Calculated properties

## monoclinic HfO2 in P21/c, interstitial Rh, net spin 0 μB at charge +1 and 1 μB at charge 0
r2SCAN results
remark: one charge is never the lowest (negative U); from an extrapolated curve; such barriers missed their lab check, and real ones can be far lower
ΔE_b for electron capture, q = +1 (classical, from potential energy curves along the configuration coordinate): 0.03 eV
Marcus barrier for electron capture in charge state +1: 0.04 eV

## 4H-SiC, point defect Ir_Si, hexagonal Si site, spin moment 1 μB in charge state 0 and 2 μB in charge state -1
HSE06 results
remark: from an extrapolated curve; such barriers missed their lab check, and real ones can be far lower
ΔE_b for electron capture, q = 0 (classical, from potential energy curves along the configuration coordinate): 0.25 eV

## β-Ga2O3 in C2/m, Tc on Ga's site, on the Ga site with 6 O neighbours at a mean 2.00 Å, net spin 2 μB at charge +2 and 3 μB at charge +1
HISS results
remark: the carrier changes its orbital on the way; such barriers missed their lab check, and real ones can be far lower
ΔE_b for electron capture, q = +2 (classical, from potential energy curves along the configuration coordinate): 2.07 eV
Marcus barrier for electron capture in charge state +2: 2.39 eV

## β-Si3N4 in P63/m, point defect Os_Si, M_tot = 1 μ_B at q = -3, M_tot = 2 μ_B at q = -4
HSE06 results
remark: one charge is never the lowest (negative U); the spin is unsure; an unsure charge correction; such barriers missed their lab check, and real ones can be far lower
ΔE_b for electron capture, q = -3 (classical, from potential energy curves along the configuration coordinate): 0.00 eV
Marcus barrier for electron capture in charge state -3: 0.00 eV